| Crystal | Symmetry | System | Theory | Remark | Result |
|---|---|---|---|---|---|
| RuCo2Ni3Al6 | P2/m, monoclinic | - | r2SCAN | doubtful: it includes the strain energy of another functional's geometry | formation energy -0.67 eV per atom |
| orthorhombic-I HfO2 (010) | Pbca, orthorhombic | slab thickness = 10.0 Å | r2SCAN | - | ionization potential 7.41 eV |
| Ag4SnSe5 | I4/m, tetragonal | - | MACE-MPA-0 (machine-learned potential) | - | volume 22.1 Å³ per atom |
| LaNiFeAl2 | P4/nmm, tetragonal | - | PBEsol+DMFT | - | largest lasting moment of a d shell in the paramagnet 0.886 μB; largest instantaneous moment of a d shell 1.928 μB; mass enhancement of the quasiparticles 1.671 |